Computed values

| crystal | symmetry | case | theory | remark | result |
|---|---|---|---|---|---|
| tetragonal FePt2Hg | #123 | - | WC | - | density of states within about 0.2 eV of the Fermi energy 0.655 states/eV per atom; mean magnitude of the group velocity on the Fermi surface 4.399 10⁵ m/s; spin polarization ratio near the Fermi energy -62.07 %; max. atomic spin moment m_s 3.102 μ_B |
| cubic BaSn3Te4 | #221 | - | PET-OMAD-S (machine-learned potential) | - | polycrystalline shear modulus in the Voigt-Reuss-Hill approximation 18.79 GPa; Young's modulus (Voigt–Reuss–Hill average) 48.32 GPa; max. Γ phonon freq. (computed cell) 158.4 cm^-1; ν_VRH 0.286; longitudinal acoustic velocity (polycrystalline average) 3.215 km s⁻¹; polycrystalline shear wave velocity 1.761 km s⁻¹ |
| TlSe-type In0.5Ga0.5Te | - | (110) in-plane biaxial strain of +1% | HISS | - | calculated band gap 0.4 eV |
| tetragonal PbHg2ZnS4 | #121 | - | hybrid DFT (HSE06) | - | volumetric mass density 6.343 g/cc; mean nearest-neighbor separation 2.473 Å; cell length a 6.085 Å; cell length c 11.34 Å; average of the 4 shortest interatomic distances from the Pb site 2.833 Å |
| cubic ZrCu4Ga | #216 | - | DFT (r2SCAN) | - | volumetric mass density 8.363 g/cc; mean nearest-neighbor separation 2.582 Å; cell length a 6.908 Å; average bond length from Cu to its 6 closest atoms 2.442 Å |
| In2AlGaS4 | I-42m | - | DFT (r2SCAN) | - | atomic volume 23 Å³ per atom |
| tetragonal ordered Mg0.25Hg0.75Te | #121 | - | DFT (r2SCAN) | - | atomic volume 35 Å³ per atom |
| tetragonal ordered Zn0.5Cd0.5SiAs2 | #82 | - | DFT (r2SCAN) | - | calculated direct gap E_g,dir 1.297 eV |
| cubic Cu5Ag | #216 | - | MACE-MPA-0 (machine-learned potential) | - | incompressibility 108 GPa |
| cubic CaMgLa2 | #225 | - | hybrid DFT (HSE06) | without LO-TO splitting | highest phonon wavenumber at q = 0 (without LO–TO splitting) 176 cm^-1 |
| monoclinic K2InCl5 | #5 | - | DFT (r2SCAN) | without LO-TO splitting | highest phonon wavenumber at q = 0 (without LO–TO splitting) 295 cm^-1 |
| Rb2PdAgF6 | Fm-3m | - | DFT (r2SCAN) | doubtful: a missing or small moment may come from starting with too little spin, or none | density of states within about 0.2 eV of the Fermi energy 0.403 states/eV per atom |
| trigonal B4N2PAs | #156 | under an applied pressure of 6 GPa | DFT (r2SCAN) | - | calculated band gap 0.0 eV |
| rhombohedral Sr4Te3 | #166 | - | PET-MAD-S 1.6 (machine-learned potential) | - | lowest q = 0 optical phonon frequency ν_opt (minus sign if imaginary) 36.97 cm^-1 |
| trigonal SrGe2S3 | #164 | - | SCAN | - | ΔH_f -0.9 eV per atom |
| trigonal InGa4AlSb6 | #156 | uniaxially strained by -4.5% along [11-20] | AM05 | - | atomic volume 29 Å³ per atom |